Simulation summary

NaSn2Br5 in P21/m
functional: r2SCAN+rVV10 with independent particles and HSE06's gap, at long wavelengths
long-wavelength birefringence in the independent-particle approximation: 0.101
zero-frequency IPA refractive index n(0): 2.13

LiAgTe2 in Pnma
functional: r2SCAN+rVV10 with independent particles and HSE06's gap, at long wavelengths
long-wavelength birefringence in the independent-particle approximation: 0.761
zero-frequency IPA refractive index n(0): 3.41

CdSiSe3 in I-42d
functional: r2SCAN with independent particles and HSE06's gap, at long wavelengths
long-wavelength birefringence in the independent-particle approximation: 0.061
zero-frequency IPA refractive index n(0): 2.44

Hg2CdSnF6 in Pnnm
functional: r2SCAN with independent particles and HSE06's gap, at long wavelengths
long-wavelength birefringence in the independent-particle approximation: 0.163
zero-frequency IPA refractive index n(0): 1.90

Zr3O3N2 in Cmcm
functional: r2SCAN with independent particles and HSE06's gap, at long wavelengths
long-wavelength birefringence in the independent-particle approximation: 0.154
zero-frequency IPA refractive index n(0): 2.25

triclinic Mo2Ag2O7
functional: r2SCAN with independent particles and HSE06's gap, at long wavelengths
long-wavelength birefringence in the independent-particle approximation: 0.096
zero-frequency IPA refractive index n(0): 2.36

Al2Sr3N4 in Pnna
functional: r2SCAN with independent particles and HSE06's gap, at long wavelengths
long-wavelength birefringence in the independent-particle approximation: 0.014
zero-frequency IPA refractive index n(0): 2.19

ZrIn2Br3Cl3 in R3
functional: r2SCAN+rVV10 with independent particles and HSE06's gap, at long wavelengths
long-wavelength birefringence in the independent-particle approximation: 0.063
zero-frequency IPA refractive index n(0): 2.17

ZnInSbTe in Pmn21
functional: r2SCAN+rVV10 with independent particles and HSE06's gap, at long wavelengths
long-wavelength birefringence in the independent-particle approximation: 0.075
zero-frequency IPA refractive index n(0): 3.19

Cs2PdS2 in Immm
functional: r2SCAN+rVV10 with independent particles and HSE06's gap, at long wavelengths
long-wavelength birefringence in the independent-particle approximation: 0.543
zero-frequency IPA refractive index n(0): 2.31

SrLiB3S6 in Cc
functional: r2SCAN with independent particles and HSE06's gap, at long wavelengths
long-wavelength birefringence in the independent-particle approximation: 0.364
zero-frequency IPA refractive index n(0): 2.08

Rb2TeI6 in Fm-3m
functional: r2SCAN+rVV10 with independent particles and r2SCAN+rVV10's gap, at long wavelengths
long-wavelength birefringence in the independent-particle approximation: 0.000
zero-frequency IPA refractive index n(0): 2.63

NbTaRb2N4 in I-4
functional: r2SCAN+rVV10 with independent particles and HSE06's gap, at long wavelengths
long-wavelength birefringence in the independent-particle approximation: 0.005
zero-frequency IPA refractive index n(0): 2.33

Ba2OTe in P4/nmm
functional: r2SCAN with independent particles and HSE06's gap, at long wavelengths
long-wavelength birefringence in the independent-particle approximation: 0.053
zero-frequency IPA refractive index n(0): 2.19

Tl2P2S6 in Immm
functional: r2SCAN with independent particles and optB86b-vdW's gap, at long wavelengths
long-wavelength birefringence in the independent-particle approximation: 0.219
zero-frequency IPA refractive index n(0): 2.67

ZnBaSbH in P3m1
functional: r2SCAN with independent particles and r2SCAN's gap, at long wavelengths
long-wavelength birefringence in the independent-particle approximation: 0.464
zero-frequency IPA refractive index n(0): 3.21